Calculated properties

NaNbO(P$_{2}$O$_{7}$) (P2$_{1}$/c) by DFT (r2SCAN) -> shear modulus 19 GPa, Young's modulus 51 GPa
Zn$_{3}$BeO$_{4}$ (I$\bar{4}$2m) by DFT (r2SCAN) -> calculated band gap 2.13 eV
ilmenite NaBiO3 (R-3) by r2SCANh (remark: without LO-TO splitting) -> highest zone-center phonon frequency 590 cm-1
Sc$_{4}$GeN$_{3}$ (P6$_{3}$/mmc) by hybrid DFT (HSE06) -> calculated band gap 0.00 eV
kyanite-type Al$_{2}$GeO$_{5}$ (P$\bar{1}$) by DFT (r2SCAN) -> electronic permittivity by r2SCAN 3.16
GeSe2 (Fdd2) by AMSET without the carriers' screening of phonons (r2SCAN's bands fitted to HSE06's, with spin-orbit coupling) -> share of polar phonons in the pure crystal's scattering of electrons at 300 K 94 %, ratio of the best axis's peak power factor with electrons at 300 K by AMSET to the worst axis's at that doping 2.0, peak power factor with electrons at 300 K by AMSET along the best axis 9.2 μW/(cm K²), conductivity with 10¹⁹ electrons per cm³ at 300 K by AMSET 12 S/cm, mobility with 10¹⁹ electrons per cm³ at 300 K by AMSET 8 cm²/(V s)
BeGeAs2 (I-42d) by hybrid DFT (HSE06) -> formation energy -0.25 eV/atom
CuGaSeS (Cc) by DFT (r2SCAN) -> bulk modulus 77 GPa
Pr2Ti2O7 (P21) by DFT (r2SCAN) -> lattice thermal conductivity along a at 300 K by the Boltzmann equation in r2SCAN 3.23 W/(m K), lattice thermal conductivity along b at 300 K by the Boltzmann equation in r2SCAN 2.96 W/(m K), lattice thermal conductivity along c at 300 K by the Boltzmann equation in r2SCAN 1.70 W/(m K), free path beyond which half of the heat is carried at 300 K by the Boltzmann equation in r2SCAN 32.1 nm, mean lattice thermal conductivity with one isotope of each element at 300 K by the Boltzmann equation in r2SCAN 2.62 W/(m K), share of the heat-carrying phonons' scattering that is by four-phonon collisions at 300 K by the Boltzmann equation in r2SCAN 5.9 %
Hf2FeSi2 (C2/m) by Meep, on r2SCAN -> wire-grid extinction ratio at 365 nm 28.9 dB, wire-grid transmittance at 365 nm 65 %
SrRh$_{2}$Ge$_{2}$ (I4/mmm) by Meep, on r2SCAN -> wire grid's extinction ratio at 365 nm 23.4 dB, wire grid's transmittance at 365 nm 65 %
Cu$_{3}$Ga$_{3}$SnSe$_{8}$ (P$\bar{4}$), temperature: 300 by DFT (r2SCAN) -> lattice thermal conductivity along c at 300 K by the Boltzmann equation in r2SCAN 5.10 W/(m K)
Y2Al3 (Fdd2) by DFT (r2SCAN) -> root-mean-square Fermi velocity 2.93 10⁵ m/s, plasma frequency along a 3.06 eV, plasma frequency along b 1.99 eV, plasma frequency along c 2.85 eV
Fe$_{4}$Ni$_{5}$Zn (P4/mmm) by DFT (r2SCAN) (remark: the magnetic order is undecided) -> largest atomic moment 2.99 μB, magnetisation 1.49 T, size of the spin polarisation at Fermi level 50 %, lead of parallel spins over the best other order 2 meV per magnetic atom
Er$_{2}$Mn$_{2}$Si$_{2}$C (C2/m) by r2SCAN+DMFT at 600 K with a fixed double counting, paramagnetic, from the conductivity under 0.5 eV -> plasma energy of the conductivity under 0.5 eV by DMFT 3.12 eV
cubic strontium zirconium trioxide (Pm$\bar{3}$m) by DFT (r2SCAN) -> net magnetic moment 0.00 μB/atom